DFT results

Compound & System & Theory & Remark & Result \\
\hline
gallium zinc oxide (amorphous, 1 Ga per 1 Zn) & Ga atom (neighbours O at 1.80, 1.83, 1.85 and 1.86 Å; nearest metal Zn at 2.89 Å), quenched sample no. 1, free of defects & DFT-r2SCAN & not checked against measurements; a learned potential made the glass & initial-state gallium 1s core-electron binding energy minus its mean value in the film without defects -0.39 eV \\
Si(111) with an on-top H monolayer (one per top Si) in which F replaces H at an areal density of 0.9 nm⁻² & recoil ejection of F from the surface, primary knock-on atom F in the topmost position, 1 F–Si bond to the slab, directed along the normal toward vacuum, 1.15 nm² cell, 0 K & DFT-r2SCAN & - & length of the F-Si bond anchoring it to the surface prior to recoil 1.63 angstrom; initial Bader charge of the F recoil atom -0.86 e \\
amorphous SiO$_{2}$ with 4.1 OH per 100 Å² of surface & reaction O-H* + Hf(MeCp)2Me(OMe) → O-Hf(MeCp)2(OMe)* + CH4 (Hf(MeCp)2Me(OMe) = methoxo(methyl)bis(methylcyclopentadienyl)hafnium) at a full inhibitor layer of butylphosphonic acid (bound by BuPO3H2 + OH* → PC4H10O3* + H2O; 3.4 per nm²), less one molecule per cell,, surface cell area 1.45 nm² & optB88-vdW//r²SCAN+rVV10 & not checked against measurements; a spectator ligand has slipped on or left its metal; one patch of a glass that a learned potential made; the slab has a lower form & ΔE$_{TS}$ (vs. separated reactants) 0.02 eV; barrier height measured from the adsorbed state 1.31 eV; transition-state destabilization by the inhibitor (positive if raised), inhibited minus uninhibited surface at their respective best sites 1.08 eV; E(adsorbed products) − E(separated reactants) -1.39 eV; reaction energy including product desorption, relative to the separated reactants -1.48 eV \\
subsurface interstitial H under the Mo(110) surface & the most weakly bound atom of an adsorbed layer of 14.3 H atoms/nm² (8 per cell), with the others left on the surface, most stable site 2.15 to 4.3 Å deep & BEEF-vdW on rescaled rev-vdW-DF2 geometries & the same calculation in rev-vdW-DF2 missed its lab check on pure metals & energy relative to the H adatom 1.23 eV \\